Calculated properties

Compound, Symmetry, System, Theory, Remark, (0/-) level relative to the valence band maximum [eV]
2H-tungsten disulfide, P6_3/mmc, Ru_W defect, G0W0@r2SCAN + r2SCAN+rVV10 relaxation energies, less sure for a partly filled d or f shell; a lower state may be missing; not converged with the cell's size; not checked against measurements, 1.34